Computed values

initially bare Ge(100), with buckled dimers (p(2×2)), then modified (added F: 9.4 per nm²), recoil ejection of GeF from the surface, kick along the outward normal to the group GeF as a whole, which has 2 Ge-Ge and 2 Ge-F bonds to the surface and whose Ge lies 1.73 Å below the highest atom, 1.28 nm² cell at 0 K, one trajectory after a recoil of 5.927 eV
functional: r2SCAN molecular dynamics
maximum displacement magnitude among slab atoms when the GeF has just cleared the surface: 0.91 Å

(2×1)-reconstructed Si0.5Ge0.5(100) surface with one H bonded to each dimer atom and 3.3 HF per nm² added afterward, recoil ejection of SiHF from the surface, kick along the outward normal to the group SiHF as a whole, which has 2 Si-Ge bonds to the surface and whose Si lies 3.13 Å below the highest atom, 1.22 nm² cell at 0 K, one trajectory after a recoil of 5.479 eV
functional: r2SCAN molecular dynamics
maximum displacement magnitude among slab atoms when the SiHF has just cleared the surface: 0.74 Å

silicon (100)-(2×1) with coadsorbed OH and H (one of each per dimer, non-alternating along the row) after replacement of OH with fluorine to a coverage of 0.8 × 10¹⁴ atoms/cm², recoil ejection of SiF from the surface, kick along the outward normal to the group SiF as a whole, which has 3 Si-Si bonds to the surface and whose Si lies 2.11 Å below the highest atom, 1.18 nm² cell at 0 K, one trajectory after a recoil of 8.701 eV
functional: r2SCAN molecular dynamics
maximum displacement magnitude among slab atoms when the SiF has just cleared the surface: 1.01 Å

TiN(100), N→O substituted (5.6 nm⁻²), from the bare surface, recoil ejection of TiO from the surface, kick along the outward normal to the group TiO as a whole with ligands that it shared with its neighbours, which has 3 Ti-N, 1 Ti-O and 4 O-Ti bonds to the surface and whose Ti lies 0.27 Å below the highest atom, 0.71 nm² cell at 0 K, one trajectory after a recoil of 11.17 eV
functional: r2SCAN molecular dynamics
maximum displacement magnitude among slab atoms when the TiO has just cleared the surface: 0.21 Å